Computed values

compound  symmetry  case  method  remark  result
Hf4CN  I41md  interstitial Zn  r2SCAN meta-GGA  -  binding energy for single-Zn insertion -2.65 eV; intercalation voltage for one added Zn atom -1.32 V; relaxation volume of one Zn interstitial 10.7 Å³; Zn-induced change in net cell magnetic moment (one atom added) 0.00 μ_B
rhombohedral ordered Mg₀.₅Cd₀.₅O  R3̄m  Zn interstitial (Znᵢ)  r2SCAN meta-GGA  with the framework broken  binding energy for single-Zn insertion -4.60 eV
Zr4N5  C2/m  interstitial Zn  r2SCAN meta-GGA  with one Zr atom pushed out of its site, with the framework broken  binding energy for single-Zn insertion -1.22 eV
fluorite-type CoSi₂  -  Zn interstitial (Znᵢ)  r2SCAN meta-GGA  with one Co atom pushed out of its site, with the framework broken  binding energy for single-Zn insertion -1.61 eV
orthorhombic Fe₃B  -  Zn interstitial (Znᵢ)  r2SCAN meta-GGA  with one B atom pushed out of its site, with the framework broken  binding energy for single-Zn insertion -3.17 eV
monoclinic Pd₅Si  C2/m  Zn interstitial (Znᵢ)  r2SCAN meta-GGA  for that concentration alone, with the framework broken  binding energy for single-Zn insertion -0.02 eV
hexagonal IrB  P6̄m2  Zn interstitial (Znᵢ)  r2SCAN meta-GGA  for that concentration alone, with the framework broken  binding energy for single-Zn insertion -2.17 eV
Zr5N6  C2/m  interstitial Zn  r2SCAN meta-GGA  with one Zr atom pushed out of its site, with the framework broken  binding energy for single-Zn insertion 0.13 eV
rhombohedral ordered Hf₀.₅Zr₀.₅N  R3̄m  Zn interstitial (Znᵢ)  r2SCAN meta-GGA  with one N atom pushed out of its site, with the framework broken  binding energy for single-Zn insertion -7.80 eV
tetragonal Ga₂SiTe  I4̄2d  Zn interstitial (Znᵢ)  r2SCAN+rVV10  with one Ga atom pushed out of its site, with the framework broken  binding energy for single-Zn insertion -1.67 eV
tetragonal ordered Sn₀.₅Ge₀.₂₅Si₀.₂₅  I4̄2d  Zn interstitial (Znᵢ)  r2SCAN meta-GGA  may include the filling of a band  binding energy for single-Zn insertion -1.73 eV; intercalation voltage for one added Zn atom -0.86 V
orthorhombic RhSc₃O  Cmcm  Zn interstitial (Znᵢ)  r2SCAN meta-GGA  -  binding energy for single-Zn insertion -1.73 eV; intercalation voltage for one added Zn atom -0.87 V; relaxation volume of one Zn interstitial 18.5 Å³; Zn-induced change in net cell magnetic moment (one atom added) 0.00 μ_B
orthorhombic Fe₆Ba₂O₁₁  Pnnm  Zn interstitial (Znᵢ)  r2SCAN+U  -  binding energy for single-Zn insertion -0.90 eV; intercalation voltage for one added Zn atom -0.45 V; relaxation volume of one Zn interstitial 16.5 Å³; Zn-induced change in net cell magnetic moment (one atom added) 2 μ_B
Ti5VC5  C2/m  interstitial Zn  r2SCAN meta-GGA  -  binding energy for single-Zn insertion -3.28 eV; intercalation voltage for one added Zn atom -1.64 V; relaxation volume of one Zn interstitial 11.3 Å³; Zn-induced change in net cell magnetic moment (one atom added) 0.00 μ_B
orthorhombic Ta₂MgN₄  Cmcm  Zn interstitial (Znᵢ)  r2SCAN meta-GGA  -  binding energy for single-Zn insertion -2.52 eV; intercalation voltage for one added Zn atom -1.26 V; relaxation volume of one Zn interstitial 14.9 Å³; Zn-induced change in net cell magnetic moment (one atom added) 0.00 μ_B
rhombohedral NbZr₃C₄  R3̄m  Zn interstitial (Znᵢ)  r2SCAN meta-GGA  -  binding energy for single-Zn insertion -4.87 eV; intercalation voltage for one added Zn atom -2.43 V; relaxation volume of one Zn interstitial 20.0 Å³; Zn-induced change in net cell magnetic moment (one atom added) 0.00 μ_B
hexagonal perovskite Ru₂CaBa₃O₉  -  Zn interstitial (Znᵢ)  r2SCAN meta-GGA  -  binding energy for single-Zn insertion -1.34 eV; intercalation voltage for one added Zn atom -0.67 V; relaxation volume of one Zn interstitial 18.7 Å³; Zn-induced change in net cell magnetic moment (one atom added) 0.00 μ_B
tetragonal Fe₂RbP₂  I4/mmm  Zn interstitial (Znᵢ)  r2SCAN meta-GGA  may include the filling of a band  binding energy for single-Zn insertion -1.84 eV; intercalation voltage for one added Zn atom -0.92 V
Pb2ZrTiO6  P4mm  interstitial Zn  r2SCAN meta-GGA  may include the filling of a band  binding energy for single-Zn insertion -3.53 eV; intercalation voltage for one added Zn atom -1.77 V
cubic Ga₂Ta₃N  P4₁32  Zn interstitial (Znᵢ)  r2SCAN meta-GGA  with the framework broken  binding energy for single-Zn insertion -5.28 eV
orthorhombic ZrSc₄N₅  Immm  Zn interstitial (Znᵢ)  r2SCAN meta-GGA  -  binding energy for single-Zn insertion -6.83 eV; intercalation voltage for one added Zn atom -3.41 V; relaxation volume of one Zn interstitial 16.1 Å³; Zn-induced change in net cell magnetic moment (one atom added) 0.00 μ_B
L10 PtCo  P4/mmm  Zn interstitial (Znᵢ)  r2SCAN meta-GGA  with the framework broken  binding energy for single-Zn insertion -1.38 eV
monoclinic ordered In₀.₇₅Al₀.₂₅N  Cm  Zn interstitial (Znᵢ)  r2SCAN meta-GGA  may include the filling of a band  binding energy for single-Zn insertion -3.73 eV; intercalation voltage for one added Zn atom -1.87 V
tetragonal Tb₅TlTe₄  I4/m  Zn interstitial (Znᵢ)  r2SCAN+rVV10  4f moments left out  binding energy for single-Zn insertion -2.11 eV; intercalation voltage for one added Zn atom -1.05 V; relaxation volume of one Zn interstitial 18.7 Å³; Zn-induced change in net cell magnetic moment (one atom added) 0.00 μ_B
Sc2NiAl8  P4/mmm  interstitial Zn  r2SCAN meta-GGA  -  binding energy for single-Zn insertion -1.42 eV; intercalation voltage for one added Zn atom -0.71 V; relaxation volume of one Zn interstitial 9.0 Å³; Zn-induced change in net cell magnetic moment (one atom added) 0.00 μ_B
monoclinic Zr₃Ca₂O₈  C2/m  Zn interstitial (Znᵢ)  r2SCAN meta-GGA  -  binding energy for single-Zn insertion -3.09 eV; intercalation voltage for one added Zn atom -1.55 V; relaxation volume of one Zn interstitial 11.9 Å³; Zn-induced change in net cell magnetic moment (one atom added) 0.00 μ_B
HfPd6Sn  P4/mmm  interstitial Zn  r2SCAN meta-GGA  -  binding energy for single-Zn insertion -2.46 eV; intercalation voltage for one added Zn atom -1.23 V; relaxation volume of one Zn interstitial 22.8 Å³; Zn-induced change in net cell magnetic moment (one atom added) 0.00 μ_B
tetragonal SnHg₂SiP₄  I4̄  Zn interstitial (Znᵢ)  r2SCAN meta-GGA  with one Sn atom pushed out of its site, with the framework broken  binding energy for single-Zn insertion -1.80 eV
monoclinic Ir₂InO₆  P2₁/m  Zn interstitial (Znᵢ)  r2SCAN meta-GGA  may include the filling of a band  binding energy for single-Zn insertion 0.64 eV; intercalation voltage for one added Zn atom 0.32 V
rhombohedral Zr₅CN₄  R3̄m  Zn interstitial (Znᵢ)  r2SCAN meta-GGA  -  binding energy for single-Zn insertion -7.09 eV; intercalation voltage for one added Zn atom -3.54 V; relaxation volume of one Zn interstitial 16.2 Å³; Zn-induced change in net cell magnetic moment (one atom added) 0.00 μ_B
Sr5La5CuNi4O20  P1  interstitial Zn  r2SCAN meta-GGA  -  binding energy for single-Zn insertion -1.17 eV; intercalation voltage for one added Zn atom -0.59 V; relaxation volume of one Zn interstitial 21.5 Å³; Zn-induced change in net cell magnetic moment (one atom added) 2 μ_B
Zr6O2N  Pnnm  interstitial Zn  DFT-LDA  -  binding energy for single-Zn insertion -2.33 eV; intercalation voltage for one added Zn atom -1.17 V; relaxation volume of one Zn interstitial 16.9 Å³; Zn-induced change in net cell magnetic moment (one atom added) 0.00 μ_B